Simulation summary

According to DFT (r2SCAN), tin(IV) pyrophosphate [R-3] has a first-step weight loss due to O2 release of 19.1 %.